Computed values

2H-WTe$_{2}$ by evGW0@r2SCAN -> calculated smallest direct gap 1.386 eV
Cd5S3Te2 [I-4m2], -1.5% uniaxial strain along [001] by revPBE0 -> calculated smallest direct gap 2.134 eV
Ca2Cu2SiGe [P-6m2] by HSE12+SOC (remark: doubtful: it relaxed to a cell whose proportions differ from the given one's by over 8%) -> volume 21.0 Å³/atom
Ca$_{4}$AsP$_{11}$ [P1], -1% biaxial strain parallel to (100) by DFT-r2SCAN -> lattice constant a 5.881 Å, lattice constant b 7.732 Å, lattice constant c 8.262 Å, density 2.703 g/cm³, mean distance to the nearest neighbour 2.383 Å, shortest distance from Ca to its first shell of neighbours 2.918 Å
Pd$_{7}$Cd [Fm-3m], +2.4% strain along [110], no Poisson relaxation by GFN1-xTB (tight binding) (remark: without LO-TO splitting) -> top optical phonon 179 cm-1
Cs$_{3}$Au$_{3}$P$_{2}$ [R-3m] by DFT-HSE06 -> calculated smallest direct gap 1.884 eV
WIr$_{7}$ [Fm-3m] by DFT-PBEsol -> calculated band gap 0.00 eV
Sc$_{2}$SiSe [R-3m] by DFT-PBEsol -> resistivity times mean free path, ρλ (in the basal plane) 25.14 10⁻¹⁶ Ω m², resistivity times mean free path, ρλ (along c) 42.21 10⁻¹⁶ Ω m²
MgTaAu$_{2}$ [Pmmm] by PET-MAD-S 1.6 (machine-learned potential) -> lowest optical phonon at the zone centre (negative if imaginary) 69.08 cm⁻¹
KAgAl$_{2}$S$_{4}$ [I-42m] by DFT (LDA) -> volume 22.2 Å³/atom
Ba$_{3}$Lu$_{2}$O$_{7}$ [I4/mmm], +2% biaxial strain parallel to (110) by DFT-PBEsol -> volume 16.7 Å³/atom
K$_{2}$ZrTeO$_{6}$ [Fm-3m] by r2SCAN+D3(BJ) -> static permittivity 16.7